DFT results

a-Ge$_{10}$As$_{32}$S$_{58}$ | r2SCAN+rVV10 (remark: a learned potential made the glass; this method failed its lab check; its conductivities tend to be low) | thermal conductivity at 300 K from Allen-Feldman theory: 0.188 W/(m·K) | thermal diffusivity α at 300 K: 0.137 mm²/s
a-(Al$_{2}$O$_{3}$)$_{0.82}$(Ta$_{2}$O$_{5}$)$_{0.18}$ | r2SCAN with HSE06's shift (remark: a learned potential made the glass) | calculated Tauc-plot optical bandgap: 5.282 eV | n at 633 nm: 1.784
a-Ge$_{29}$As$_{12}$Te$_{59}$ | r2SCAN+rVV10 (remark: a learned potential made the glass) | mass density: 5.359 g/cm^3 | tensile modulus: 22.504 GPa | mean coordination number: 2.717 | mean bond length: 2.643 Å | energy of formation from the elements: 0.062 eV per atom
amorphous Zr51Ti39Hf10 oxide | r2SCAN+rVV10 (remark: a learned potential made the glass) | Cahill-Pohl minimum thermal conductivity at 300 K: 1.1 W/(m·K) | high-temperature k$_{min}$ from the Cahill model: 1.3 W/(m·K) | compressional wave velocity: 6.07 km/s | shear sound velocity: 3.19 km/s